Simulation summary

When AmO2 (I41/amd) is calculated with GGA-PBEsol, the largest spin moment on one atom is 5.254 μB and the energy relative to the fluorite structure is 157.4 meV/atom.